Computed values

| Formula | System | Functional | Remark | Average bond length around Bi [Å] | Shortest nearest-neighbour bond length at the bismuth atom [Å] | Longest first-neighbour distance around the bismuth atom [Å] | Distance of Bi from the ideal lattice position [Å] | Average nearest-neighbor distance of the replaced atom in the undoped crystal [Å] |
|---|---|---|---|---|---|---|---|---|
| GaN (P63mc) with Bi on 6.25% of the N sites (2.7×10²¹ cm⁻³) | periodic array of neutral dopants, at the undoped r2SCAN lattice, site symmetry 3m | r2SCAN | not checked against measurements | 2.352 | 2.344 | 2.377 | 0.28 | 1.948 |